{"compound": "La₂O₅Se₂Zr₂", "space_group": "I4/mmm", "method": "r2SCAN with independent particles and HSE06's gap", "ν_d": 16.7, "spread of the absorption onset energy E_onset between polarisations [eV]": 0.71, "independent-particle electronic dielectric constant": 5.24, "theoretical maximum solar cell efficiency for a film 500 nm thick [%]": 2.8, "linear absorption coefficient at a wavelength of 589 nm [per μm]": 0.00}
{"compound": "beta-trigermanium tetranitride", "space_group": "P6₃/m", "method": "r2SCAN with independent particles and HSE06's gap", "ν_d": 35.3, "spread of the absorption onset energy E_onset between polarisations [eV]": 0.62, "independent-particle electronic dielectric constant": 4.34, "theoretical maximum solar cell efficiency for a film 500 nm thick [%]": 0.0, "linear absorption coefficient at a wavelength of 589 nm [per μm]": 0.00}
{"compound": "scheelite-type lithium yttrium double molybdate", "space_group": "I4̄", "method": "r2SCAN with independent particles and HSE06's gap", "ν_d": 28.7, "spread of the absorption onset energy E_onset between polarisations [eV]": 0.08, "independent-particle electronic dielectric constant": 4.40, "theoretical maximum solar cell efficiency for a film 500 nm thick [%]": 0.0, "linear absorption coefficient at a wavelength of 589 nm [per μm]": 0.00}
{"compound": "Dy₆NpO₁₂", "space_group": "R3̄", "method": "an independent-particle absorption spectrum (r2SCAN, shifted to HSE06's gap)", "ν_d": 34.2, "independent-particle birefringence Δn in the long-wavelength limit": 0.051, "spread of the absorption onset energy E_onset between polarisations [eV]": 0.07, "static refractive index in the independent-particle approximation": 1.99, "independent-particle electronic dielectric constant": 3.96, "theoretical maximum solar cell efficiency for a film 100 nm thick [%]": 0.0}
{"compound": "CuGaCl4", "space_group": "P-42c", "method": "an independent-particle absorption spectrum (r2SCAN, shifted to HSE06's gap)", "ν_d": 31.7, "independent-particle birefringence Δn in the long-wavelength limit": 0.020, "spread of the absorption onset energy E_onset between polarisations [eV]": 0.05, "static refractive index in the independent-particle approximation": 1.77, "independent-particle electronic dielectric constant": 3.13, "calculated blueshift of the optical absorption onset from the electronic band gap [eV]": 0.10}
{"compound": "Ga₂MgN₄Si", "space_group": "Pmn2₁", "method": "r2SCAN with independent particles and G0W0's gap", "ν_d": 41.6, "spread of the absorption onset energy E_onset between polarisations [eV]": 0.11, "independent-particle electronic dielectric constant": 4.22, "theoretical maximum solar cell efficiency for a film 500 nm thick [%]": 0.0, "linear absorption coefficient at a wavelength of 589 nm [per μm]": 0.00}
{"compound": "Mg3ZnTe4", "space_group": "P-43m", "method": "r2SCAN+rVV10 with independent particles and G0W0's gap", "ν_d": 15.7, "spread of the absorption onset energy E_onset between polarisations [eV]": 0.00, "independent-particle electronic dielectric constant": 5.14, "theoretical maximum solar cell efficiency for a film 30 nm thick [%]": 0.2, "linear absorption coefficient at a wavelength of 589 nm [per μm]": 0.00}
{"compound": "Ca₄H₁₄Mg₃", "space_group": "P6̄2m", "method": "r2SCAN with independent particles and HSE06's gap", "ν_d": 19.6, "spread of the absorption onset energy E_onset between polarisations [eV]": 0.20, "independent-particle electronic dielectric constant": 3.78, "theoretical maximum solar cell efficiency for a film 500 nm thick [%]": 0.0, "linear absorption coefficient at a wavelength of 589 nm [per μm]": 0.00}